Q: What does r2SCAN give for Br1 Cl2 Cs1 (R-3m)?
A: The bulk elastic modulus is 13 GPa.

Q: What does SevenNet-0 (machine-learned potential) give for F2 In1 O6 Sc1 Se2 (Pm) (remark: doubtful: the cell is unstable against strain in DFT)?
A: The bulk elastic modulus is 68 GPa.

Q: What does PBEsol give for Ba3AlO4F (I4/mcm)?
A: The bulk elastic modulus is 88 GPa.

Task: estimate the MACE-MPA-0 (machine-learned potential) result for Fe2 Mn1 Rh1 (I4/mmm).
Answer: bulk elastic modulus 137 GPa

Q: What does EAM (force field) give for Ag1 Al7 (P2/m)?
A: The bulk elastic modulus is 87 GPa.

Q: What does HISS give for F6 Na1 Ru1 (R-3) (remark: doubtful: it relaxed to a cell whose proportions differ from the given one's by over 8%)?
A: The bulk elastic modulus is 4 GPa.

Task: estimate the PBEsol result for Ag1 K1 S2 Zn1 (P2/c) (remark: doubtful: it relaxed to a cell whose proportions differ from the given one's by over 8%).
Answer: bulk elastic modulus 23 GPa

Q: What does PBEsol give for Zn6SSe5 (P3m1)?
A: The bulk elastic modulus is 67 GPa.

Task: estimate the EAM (force field) result for MoCuAl (Imma).
Answer: bulk elastic modulus 141 GPa

Q: What does PBEsol give for Al2 Si1 Zr1 (Cmcm)?
A: The bulk elastic modulus is 118 GPa.

Task: estimate the PBEsol result for ordered ZnSn0.5Ge0.5O3 (R3).
Answer: bulk elastic modulus 166 GPa

Q: What does HSE06 give for ordered Zr0.5Ti0.5GeTe (P4mm)?
A: The bulk elastic modulus is 100 GPa.

Q: What does PBEsol give for La2 Rh3 Zn1 (R-3m)?
A: The bulk elastic modulus is 127 GPa.

Q: What does r2SCAN give for Au1 Li1 Pt4 Rh6 (I4/mmm)?
A: The bulk elastic modulus is 222 GPa.

Q: What does rVV10 give for Ti2Mo2SSe7 (P3m1)?
A: The bulk elastic modulus is 46 GPa.

Q: What does PET-OMat-S (machine-learned potential) give for B3 Ni2 Pt1 (C2/m)?
A: The bulk elastic modulus is 185 GPa.